Calculated properties

α-cristobalite SiO2(101) with 4.9 Si-H per nm², etch step (*O)3SiH + HF(g) + HF(g) → (*O)2SiHF + *OH + HF(g) (HF breaking the Si-O back bond, with a second HF as the proton's relay), supercell cross-section 1.63 nm² by HSE06-D3(BJ)//r2SCAN+rVV10 (remark: not checked against measurements; a better way to the gas may need less) -> desorption energy of the gaseous product 0.33 eV
Si(110) surface covered with adsorbed chlorine, reaction GeH4(g) + Cl* → GeH3* + HCl(g) (exchange with a surface group; the two bonds swap partners) at a surface Si atom, periodic surface cell, 1.25 nm² by ωB97M-V//r2SCAN+rVV10 with a CCSD(T) cluster correction (remark: not checked against measurements; includes a rearrangement after desorption; includes the strain of a crowded layer) -> desorption energy of the gaseous product -2.36 eV